bare WC(0001), W termination, MoCl5 adsorbed on a full inhibitor layer of (dimethylamino)trimethylsilane (bound by SiMe3(NMe2) → SiC4H12N* + CH3*; 1.1 per nm²), surface cell area 0.88 nm², p = 10 Pa by transition-state theory on optB88-vdW//r2SCAN+rVV10 (remark: not checked against measurements; with estimated vibrations) → base-10 logarithm of the equilibrium fractional coverage of the intact adsorbate at 400 °C, without reactions 0.0
OH-terminated monoclinic HfO₂(1̄11) (2.3 terminal and 2.3 bridging OH nm⁻²), (cyclopentadienyl)tris(dimethylamido)hafnium adsorbed, surface cell area 1.31 nm², p = 10 Pa by transition-state theory on HSE06-D3(BJ)//r2SCAN+rVV10 (remark: not checked against measurements) → base-10 logarithm of the equilibrium fractional coverage of the intact adsorbate at 250 °C, without reactions -3.8
amorphous WO₃ with a surface OH density of 4.1 per nm², a proxy for native tungsten oxide, with the product of O-H* + MoCl₅ → O-MoCl₄* + HCl in place, H2 adsorbed, surface cell area 1.46 nm², p = 10 Pa by transition-state theory on optB88-vdW//r2SCAN+rVV10 (remark: not checked against measurements; one patch of a glass that a learned potential made; the precursor's own reaction is doubtful) → base-10 logarithm of the equilibrium fractional coverage of the intact adsorbate at 250 °C, without reactions -6.6
2×1-reconstructed Si(100) with both atoms of each dimer terminated by one H apiece, MoO2Cl2 adsorbed, surface cell area 1.18 nm², p = 10 Pa by transition-state theory on rev-vdW-DF2//r2SCAN+rVV10 (remark: not checked against measurements; a lower, reacted state exists) → base-10 logarithm of the equilibrium fractional coverage of the intact adsorbate at 250 °C, without reactions -9.7
TiN(111) surface with 1 ML of NH at the lattice positions of the next N layer, tetrakis(ethylmethylamido)hafnium adsorbed, surface cell area 1.47 nm², p = 10 Pa by transition-state theory on optB88-vdW//r2SCAN+rVV10 (remark: not checked against measurements) → base-10 logarithm of the equilibrium fractional coverage of the intact adsorbate at 250 °C, without reactions -5.4
amorphous SiO₂ with 4.1 OH/nm², bis(ethylcyclopentadienyl)ruthenium adsorbed on a full inhibitor layer of octylphosphonic acid (bound by OctPO3H2 + OH* → PC8H18O3* + H2O; 4.1 per nm²), less one molecule per cell,, surface cell area 1.45 nm², p = 10 Pa by transition-state theory on HSE06-D3(BJ)//r2SCAN+rVV10 (remark: not checked against measurements; one patch of a glass that a learned potential made; the reference layer relaxed to a lower form; the slab has a lower form; with estimated vibrations) → base-10 logarithm of the equilibrium fractional coverage of the intact adsorbate at 250 °C, without reactions -8.2
amorphous Al₂O₃ with 7.2 OH/nm², MoCl5 adsorbed on a full inhibitor layer of pinacolborane (bound by HBpin + H* → BC6H12O2* + H2; 2.7 per nm²), less one molecule per cell,, surface cell area 1.11 nm², p = 10 Pa by transition-state theory on r2SCAN+rVV10 (remark: not checked against measurements; one patch of a glass that a learned potential made; the slab has a lower form; with estimated vibrations) → base-10 logarithm of the equilibrium fractional coverage of the intact adsorbate at 400 °C, without reactions -4.8
amorphous TiO2 with 4.1 OH per nm², carrying the product of O-H* + Ru(C6H6)(chd) → O-Ru(C6H6)(chd·H)*, H2 adsorbed, 1.46 nm² cell, gas at 10 Pa by transition-state theory on HSE06-D3(BJ)//r2SCAN+rVV10 (remark: not checked against measurements; one patch of a glass that a learned potential made) → base-10 logarithm of the equilibrium fractional coverage of the intact adsorbate at 250 °C, without reactions -7.4
bare W(110) surface, tetrakis(dimethylamido)hafnium adsorbed on a full inhibitor layer of pinacolborane (bound by HBpin → BC6H12O2* + ½ H2; 2.7 per nm²), less one molecule per cell,, surface cell area 1.48 nm², p = 10 Pa by transition-state theory on optB88-vdW//r2SCAN+rVV10 (remark: not checked against measurements; with estimated vibrations) → base-10 logarithm of the equilibrium fractional coverage of the intact adsorbate at 250 °C, without reactions -2.9
amorphous MoO3 with 4.1 OH per nm² (a model of molybdenum's native oxide), H2O adsorbed on a full inhibitor layer of acetic acid (bound by AcOH + OH* → C2H3O2* + H2O; 4.1 per nm²), 1.46 nm² cell, gas at 10 Pa by transition-state theory on optB88-vdW//r2SCAN+rVV10 (remark: r2SCAN+rVV10 missed its lab check on layers' densities and losses; one patch of a glass that a learned potential made) → base-10 logarithm of the equilibrium fractional coverage of the intact adsorbate at 250 °C, without reactions -7.3
bare Ru(0001), TiBr4 adsorbed on a full inhibitor layer of butanethiol (bound by BuSH → C4H9S* + ½ H2; 5.7 per nm²), less one molecule per cell,, 1.57 nm² cell, gas at 10 Pa by transition-state theory on rev-vdW-DF2//r2SCAN+rVV10 (remark: not checked against measurements; it binds more strongly between the inhibitors; the adsorbed precursor is ionized, so this holds only at about one per cell; with estimated vibrations) → base-10 logarithm of the equilibrium fractional coverage of the intact adsorbate at 400 °C, without reactions -7.6
disordered RuO₂ on Ru(0001) with an OH density of 3.8 nm⁻² (ruthenium native-oxide model), H2 adsorbed on a full inhibitor layer of acetic acid (bound by AcOH + OH* → C2H3O2* + H2O; 3.8 per nm²), surface cell area 1.57 nm², p = 10 Pa by transition-state theory on r2SCAN+rVV10 (remark: this method missed its lab check on layers' densities and losses; one patch of a glass that a learned potential made) → base-10 logarithm of the equilibrium fractional coverage of the intact adsorbate at 250 °C, without reactions -9.1
bare Mo(110) surface, MoO2Cl2 adsorbed on a full inhibitor layer of tris(dimethylamino)(methyl)silane (bound by SiMe(NMe2)3 → SiC5H15N2* + C2H6N*; 1.3 per nm²), less one molecule per cell,, surface cell area 1.54 nm², p = 10 Pa by transition-state theory on rev-vdW-DF2//r2SCAN+rVV10 (remark: not checked against measurements; with estimated vibrations) → base-10 logarithm of the equilibrium fractional coverage of the intact adsorbate at 400 °C, without reactions 0.0
hydroxylated hexagonal La₂O₃(0001) slab with a surface OH concentration of 10.0 nm⁻², tetrakis(dimethylamido)hafnium adsorbed on a full inhibitor layer of butanethiol (bound by BuSH + OH* → C4H9S* + H2O; 5.8 per nm²), surface cell area 1.20 nm², p = 10 Pa by transition-state theory on optB88-vdW//r2SCAN+rVV10 (remark: not checked against measurements; the slab has a lower form; the surface has many forms, and lower ones may exist; with estimated vibrations) → base-10 logarithm of the equilibrium fractional coverage of the intact adsorbate at 250 °C, without reactions -7.8
bare Cu(111) surface, (tert-butylimido)tris(dimethylamido)tantalum adsorbed on a full inhibitor layer of aniline (bound by aniline → C6H6N* + ½ H2; 5.4 per nm²), surface cell area 1.48 nm², p = 10 Pa by transition-state theory on r2SCAN+rVV10 (remark: not checked against measurements; with estimated vibrations) → base-10 logarithm of the equilibrium fractional coverage of the intact adsorbate at 250 °C, without reactions -10.1
hydroxylated monoclinic ZrO₂(1̄11) with 4.5 bridging OH nm⁻², (2,4-dimethylpentadienyl)(ethylcyclopentadienyl)ruthenium adsorbed, surface cell area 1.33 nm², p = 10 Pa by transition-state theory on HSE06-D3(BJ)//r2SCAN+rVV10 (remark: not checked against measurements) → base-10 logarithm of the equilibrium fractional coverage of the intact adsorbate at 250 °C, without reactions -3.1